When the Ga knock-on in hexagonal gallium nitride in P6_3mc (WZ, 4 bonds to N, 192-atom cell, 0 K, knock-on ≈3° off [10-10], 59° from head-on with a bonded atom, impact parameter b = 0.6 Å to N 3.7 Å ahead, E_PKA = 51.4 eV, single run) is calculated with PBEsol on r²SCAN geometries (remark: not checked against measurements), the energy stored in the relaxed damage is 15.26 eV.
We ran r²SCAN on r²SCAN+rVV10 geometries on a surface Hf atom (bonded to 6 O, and to N of the adsorbate; 1.1 Å below the adsorbate-free surface's top heavy atom) beside intact adsorbed HNMe2 on hydroxylated monoclinic HfO2(001), with 7.6 bridging OH per nm² (coverage 0.95 per nm²) and found that its Bader charge of Hf (ground state) is 2.63 e and its Bader charge of Hf (with the core hole, counting its charge) is 2.76 e.
We ran PW6B95-D3(BJ)//ωB97X-D3(BJ) on the gas-phase reaction SiCl(CH3)3 + HBr → SiBr(CH3)3 + HCl and found that its reaction enthalpy at 298 K is 3.6 kJ/mol.
When interstitially incorporated Ni in amorphous SnO2 (average of the lowest-energy sites of the cells) is calculated with PBEsol on r²SCAN geometries (remark: not checked against measurements; a learned potential made the glass; charge or spin leaves the guest in some cells; this method may prefer other sites), the transition level above valence band (+3/+2) is 0.50 eV.
When Sn at the coincidence interface of Ru(0001) with N-terminated WC-type TaN(0001) (one solute atom per 1.01 nm², matched at 16:13 surface cells, rotated by 13.9°, TaN strained by 2.2% and 2.2%) is calculated with r²SCAN (remark: this method missed its lab check; an idealized interface, with no sites tried inside the TaN; the fracture surfaces are metastable), the Rice-Wang change in the work of separation per solute atom (negative if embrittling) (solute on the Ru fracture surface) is -2.04 eV and the change in the work of separation per area (solute on the Ru fracture surface) is -0.32 J/m².
We ran r²SCAN+rVV10 on the reaction F* + H* → HF(g) (recombinative desorption) at the two atoms of one dimer (Si-F and Ge-H) on 2×1-reconstructed Si(001) with all other surface sites terminated by Cl (2.36 nm² supercell) and found that its zero-point correction to the activation barrier is -0.06 eV and its zero-point correction to the reaction energy (to the separated products) is -0.04 eV.
We ran HSE on amorphous In2O3 with one O atom replaced by Cl (remark: a learned potential made the glass; not checked against measurements; the sites that gave a value needn't be typical; some of the neutral vacancies are shallow in r2SCAN, and may ionise in a larger cell) and found that its standard deviation over sites of the Fermi level, counted upwards from the conduction band minimum, at which the ion takes two electrons and parts into a neutral O vacancy and a distant ion (charge +1) is 0.12 eV.
We ran r²SCAN on Si-site B at the 90° C-core Shockley partial in cubic silicon carbide in F-43m (Burgers vector 1/6⟨112⟩, line along ⟨110⟩, glide plane (111), core structure: glide set, with the double-period reconstruction, one defect per 12.3 Å of line) and found that its distance from B to its nearest atom (in the bulk, charge -1) is 1.77 Å and its Löwdin charge of B (in the bulk, charge -1) is 0.10 e.
We ran r²SCAN molecular dynamics on the recoil ejection of GeCl from the surface of HCl-modified Ge(100) (3.1 HCl nm⁻² added to the bare p(2×2) buckled-dimer surface) (surface-normal impulse toward the vacuum on all of GeCl, linked to the slab by 3 Ge–Ge bonds, its Ge located 2.03 Å below the uppermost atom, 1.28 nm² cell at 0 K) (remark: this method missed its lab check on differences between elements' cohesive energies; a weaker kick sends it skimming sideways, and might free it in the end; the threshold for a recoil of one of its atoms alone could be quite different) and found that its threshold recoil energy is 6.69 eV and its ratio of the threshold recoil energy to the frozen-atom removal energy is 1.31.
When the dissociation of adsorbed N2H4 into 2 adsorbed NH2 on Mo(321) with 2.7 preadsorbed CH2CHCH2 per nm² (surface cell area 1.11 nm²) is calculated with harmonic transition-state theory on rev-vdW-DF2 (remark: this method missed its lab check on clean surfaces' barriers; any barrier to entering the layer is left out), the log10 of the reaction probability per collision from the gas (300 °C, if the layer doesn't block it) is 0.0.
We ran LAK on r²SCAN geometries on an O atom (bonded to 2 Ga and 1 Zn; 2.63 Å from the defect) at interstitial H (charge -1; as H on metal; nearest metals Zn at 1.8 Å, In at 2.0 Å, Zn at 2.6 Å, Ga at 2.8 Å and Ga at 2.9 Å) in amorphous phase of In-Ga-Zn-O with 1:3:2 cation stoichiometry (remark: such values missed their lab check; a learned potential made the glass; usually not the lowest form at this charge) and found that its quadrupole coupling C_Q of ¹⁷O is 4.78 MHz.
When Cr on Ga's site in CuAu-I ordered InGaAs2 in P-4m2 (an ordered alloy, in its lowest form at each charge) is calculated with HSE (remark: not checked against measurements), the lowest principal value of the elastic dipole (positive if it expands the crystal) (charge -1, Fermi level at the valence band top) is -1.0 eV, the middle principal value of the elastic dipole (positive if it expands the crystal) (charge -1, Fermi level at the valence band top) is 2.1 eV and the highest principal value of the elastic dipole (positive if it expands the crystal) (charge -1, Fermi level at the valence band top) is 2.1 eV.
When Co diffusion along the coincidence interface of Ru(0001) with Si-terminated 3C-SiC(111) (4:3 heterointerface supercell, azimuthal angle 30°, misfit strain of 1.4% and 1.4% accommodated in SiC) is calculated with r²SCAN (remark: this method missed its lab check; an idealized interface), the segregation energy from its most stable site in bulk Ru (negative if bound) is -0.36 eV.
When an As dangling-bond defect (two Ga back bonds) in the near-interface region of the Al2O3/GaAs(001) stack with As-terminated GaAs (0.7 Å into the GaAs from interface 1, the upper As-terminated (001) face of GaAs against Al2O3, total charge 0, reaction: As-H → H in one of that atom's back bonds) is calculated with HSE06 + transition-state theory with a kT/h prefactor (remark: one path at one site in one model; the bonds that change differ from those named; not checked against measurements), the log10 of the zero-point-corrected forward rate per second (at 125 °C) is -8.3 and the log10 of the zero-point-corrected forward rate per second (at 400 °C) is 0.6.
When La-doped polar orthorhombic ZrO2 (Pca2₁) with La on 6.25% of cation sites and charge-compensating vacancies on 1.56% of O sites (-3% biaxially strained (001) film, disorder represented by a single Zr30La2O63 SQS, concerted polarization flip via Pbcm as the oxygens pass between cations from one side of their plane to the other) is calculated with LDA (remark: the same calculation in r2SCAN+rVV10 missed its lab check; real films switch at far lower fields), the intrinsic coercive field from the path's steepest slope (forward) is 20.4 MV/cm and the intrinsic coercive field from the path's steepest slope (backward) is 17.1 MV/cm.
When an ordered monolayer of the phosphonic acid C6H2F5O3P (R-PO(OH)2 → RPO3H* + ½ H2, R = pentafluorophenyl) on (110) face of bare tantalum (molecular coverage 3.72 nm⁻², 2 per periodic cell) is calculated with rev-vdW-DF2 (remark: this kind of calculation missed its lab check; such changes were mostly too negative), the change in work function on coating is -0.99 eV.